Pb2CdSnS4 [R-3m] was studied in BEEF-vdW, where its conduction-band effective mass equals 0.19 m_e.
Within GGA-PBEsol, Co2 La2 Li1 Mg1 Si4 [#21] is found to have a calculated bandgap of 0.0 eV.
Ti₂NiAl₃ intermetallic [#166] was studied in MACE-MPA-0 (machine-learned potential), where its average volume per atom equals 15 Å³ per atom.
C₂H₅N₁₁O₂ [#2] (at 1.5 GPa) was studied in HSE06+D3, where its calculated minimum direct band gap equals 3.206 eV.
Within GGA-PBEsol, Ti5Pb [Cmmm] is found to have an average volume per atom of 18 Å³ per atom.
ordered PuAs₀.₇₅P₀.₂₅ [#221] (+0.5% biaxial strain in the (001) plane) was studied in GGA-PBEsol, where its average volume per atom equals 24 Å³ per atom.
Al4 As4 Hg1 Se1 [#160] was studied in PET-OMAD-S+D3(BJ) (machine-learned potential), where its lowest ω_opt(Γ) (< 0 if imaginary) equals 21.55 1/cm.
Cr₂Ru₃Sn intermetallic [#123] was studied in optB88-vdW, where its magnetic moment per atom equals 0.5 μ_B/atom.